Calculated properties

When the P<sub>Si</sub>–Cl<sub>C</sub> pair in 4H-SiC in #186 (4H polytype, charge -1, spin 1/2, on the hexagonal site of C and the quasi-cubic site of Si, about C1 symmetry, nucleus: Si with 3 C at 1.83 to 1.84 Å and 1 Cl at 2.41 Å, with the most spin) is calculated with r2SCAN on HSE06 geometries, the Voronoi spin population of the atom is 0.297 electrons. We ran HSE06 hybrid DFT on the V<sub>O</sub>–Sr<sub>Hf</sub> pair in monoclinic HfO<sub>2</sub> (charge +1, spin 1/2, on the O site with 3 Hf at a mean 2.08 Å, about C1 symmetry, nucleus: Hf with 7 O at 2.02 to 2.26 Å, 4.19 Å from the atom with the most spin) (remark: this charge is never the stable one) and found that its Voronoi spin population of the atom is 0.001 electrons. When the Cd<sub>Zr</sub> defect in baddeleyite (ZrO<sub>2</sub>) (charge -1, spin 1/2, about C1 symmetry, nucleus: Cd with 7 O at 2.16 to 2.48 Å, part of the defect, 2.48 Å from the atom with the most spin) is calculated with PBEsol on HSE06 geometries (remark: this charge is never the stable one), the Voronoi spin population of the atom is 0.031 electrons. When Se on Si's site next to interstitial H in diamond cubic Si in Fd-3m (charge 0, spin 1/2, about C3v symmetry, nucleus: Si with 3 Si at 2.34 to 2.35 Å and 1 Se at 2.45 Å, with the most spin, mean of 3 alike) is calculated with PBEsol on HSE06 geometries (remark: the cell is far too small for this state), the Voronoi spin population of the atom is 0.065 electrons.